compound; case; theory; remark; 300 °C reverse rate constant per site at unit coverages, log10(k/s⁻¹)
dissociation of adsorbed N₂H₄ into 2 adsorbed NH₂ on Rh(111) at a F precoverage of 11.9 nm⁻²; 1.01 nm² of surface per periodic cell; harmonic transition-state theory on RPBE//rev-vdW-DF2; the layer rearranges into a higher form than its reference, and a lower one may exist; 3.0